Calculated properties

Ti4VMo in Amm2, orthorhombic | PET-OMat-S (machine-learned potential) (remark: doubtful: the cell and its end members may not have kept one structure) | energy of mixing from V5Mo and Ti5Mo in the Cmmm structure 53.22 meV/atom
Rh7Sn in Fm-3m, cubic, In atom occupying a Sn lattice site (In(Sn)), 1 in every 4 substituted | HSE12s | density of states within about 0.4 eV of the Fermi level 0.715 states/eV per atom